{"formula": "barium scandium oxide Ba2Sc2O5", "sg": "Pnma, No. 62", "xc": "DFT (r2SCAN)", "hole eff. mass (a direction) [m_0]": 0.62, "effective hole mass along the crystallographic c axis [m_0]": 1.4, "m_h* along b [m_0]": 42}